First-principles data

Formula; Symmetry; System; Theory; Remark; Isotropic ¹⁷⁷Hf hyperfine coupling a [MHz]; Axial ¹⁷⁷Hf hyperfine coupling b (A∥ = a + 2b) [MHz]
monoclinic hafnium oxide; -; La_Hf-C_O associate, charge 0, spin 1/2, on the O site with 4 Hf at a mean 2.20 Å, about C1 symmetry, nucleus: Hf with 6 O at 2.02 to 2.21 Å and 1 C at 2.49 Å, 2.49 Å from the atom with the most spin; r2SCAN on HSE06 geometries; the isotropic part lacks core polarization; 77.6; 11.6
HfZrO4 (HZO); #7; O_i-W_Hf associate, polar orthorhombic phase, Hf and Zr in alternate (001) planes, charge -2, spin 1, about C1 symmetry, nucleus: Hf with 8 O at 2.07 to 2.35 Å, 3.5 Å from the atom with the most spin; DD-PBE0 on HSE06 geometries; "hardly checked against measurements for such a metal; the isotropic part lacks core polarization"; 10.2; 0.51
hafnon (hafnium silicate); -; P_Si-B_Si associate, charge -1, spin 1/2, about C1 symmetry, nucleus: Hf with 8 O at 2.11 to 2.27 Å, 3.48 Å from the atom with the most spin; r2SCAN on HSE06 geometries; "this charge is never the stable one; the isotropic part lacks core polarization"; -8.43; 0.33